| Crystal | Case | Functional | Remark | ⁷¹Ga QCC (C_Q) [MHz] |
|---|---|---|---|---|
| underdense amorphous InGaZnO<sub>4</sub> of density 4.75 g/cm³ | Ga atom (bonded to 4 O at 1.83 to 1.88 Å), defect-free, quenched sample 8 | LAK on r2SCAN geometries | such values missed their lab check; a learned potential made the glass | -11.2 |